Calculated properties

Formula	Symmetry	Method	Shear modulus G [GPa]	Young's modulus E [GPa]
Ta3BeB3	Cmcm, No. 63	r²SCAN	223	526
Sc3TiN4	Cmmm, No. 65	r²SCAN	183	436
BaZn(CO3)F2	P63/m	r²SCAN	35	90
Fe5(PO4)4	P-1, No. 2	r2SCAN+U	45	112